DFT results

tetragonal Hf$_{4}$N$_{3}$ (I4/mmm), +0.75% strain applied along the [001] axis; GGA-PBEsol; average Poisson strain: -0.166 %